First-principles data

r2SCAN+rVV10 run on half-Heusler TiPtGe [F-43m, No. 216] finished: κL along a at 300 K (BTE, r2SCAN) = 28.87 W m-1 K-1, κL along b at 300 K (r2SCAN, phonon BTE) = 28.87 W m-1 K-1, c-axis lattice thermal conductivity at 300 K from the Boltzmann transport equation with r2SCAN = 28.87 W m-1 K-1, Λ50 at 300 K (phonon BTE, r2SCAN) = 182.0 nm, κL (avg., isotopically pure, 300 K, r2SCAN-BTE) = 29.84 W m-1 K-1, τ_4ph⁻¹/τ_tot⁻¹ for heat-carrying modes (r2SCAN-BTE, T = 300 K) = 2.9 %
PBEsol run on Ti6InBi [Amm2, No. 38] finished: E_form = -0.17 eV per atom
r²SCAN run on BiInO4 [P2/c, No. 13] finished: E_form = -1.30 eV per atom
r²SCAN run on Co4Al3Ge [Pmmm, No. 47] finished: solar-weighted absorptance of a planar surface = 49 %, visible light transmittance of a film 10 nm thick = 30 %, Q_LSP (−ε′/ε″) at 532 nm = 0.00, reflectivity at 532 nm = 44 %
r²SCAN run on Hf2PtCu [P21/m] finished: modulus of elasticity in shear = 55 GPa, elastic modulus = 149 GPa
r²SCAN run on ZrCu4Si3 [P4/mmm, No. 123] finished: modulus of elasticity in shear = 71 GPa, elastic modulus = 184 GPa
r2SCANh run on LuCuO2 [R-3m, No. 166] finished: computed E_gap = 3.59 eV
an independent-particle absorption spectrum (r2SCAN+U) run on double perovskite Ca2MnWO6 finished: maximum theoretical power conversion efficiency (PCE) of a solar absorber layer 100 nm thick = 10.1 %
r2SCAN+rVV10 run on spinel MgSc2Se4 [Fd-3m] finished: incompressibility = 65 GPa
Meep, on r2SCAN run on SrCa3Ni [P-1, No. 2] finished: extinction ratio of the wire grid at 365 nm = 9.1 dB, WGP transmittance at 365 nm = 51 %
G0W0 from r2SCAN run on La5AsS4 [I4/mmm, No. 139] finished: hot-electron lifetime at 2 eV (G0W0) = 5.7 fs, G0W0 electron inelastic mean free path at 2 eV = 0.3 nm, G0W0 electron inelastic mean free path at 5 eV = 0.5 nm, τh at 2 eV (G₀W₀) = 10.9 fs, hot-hole inelastic mean free path λh at 2 eV from one-shot GW = 3.41 nm
r²SCAN run on Ag6HgBr8 [Fm-3m] finished: incompressibility = 38 GPa
r²SCAN run on MnO(SeO4) [C2/c], (110) surface finished: surface energy γ = 0.47 J m-2
r²SCAN run on Sc3ZrO [P4/mmm, No. 123] finished: total magnetic moment per atom = 0.00 μB per atom
Meep, on r2SCAN+rVV10 run on Ti2GaN [P63/mmc] finished: extinction ratio of the wire grid at 365 nm = 24.7 dB, WGP transmittance at 365 nm = 65 %
r²SCAN run on Ba2MgO3 [C2/c] finished: modulus of elasticity in shear = 36 GPa, elastic modulus = 94 GPa